DFT results

FePtSe$_4$ (P2$_1$/c) by DFT-r2SCAN (remark: doubtful; without LO-TO splitting) → maximum zone-center phonon frequency (no LO-TO splitting) 266 1/cm
K$_2$GeCl$_6$ (I4/m) by SevenNet-l3i5 (machine-learned potential) → E$_{form}$ -1.41 eV per atom
Ca$_2$MnO$_4$ (I4/mmm) by TASK (remark: not the ground state) → N(E) within ~0.2 eV of E$_F$ 0.288 states/eV per atom, spin polarization ratio near the Fermi energy 80.05 %, largest on-site spin moment 2.928 Bohr magnetons [measured: ordered moment = 2 μB (tetragonal, for Mn, 4.2 K)]
PbMn$_2$Cl$_6$ (P$\bar{3}$1m), -1% uniaxial deformation along [0001] by DFT-PBEsol (remark: doubtful) → reciprocal of the direction-averaged inverse hole effective mass 1.202 m_0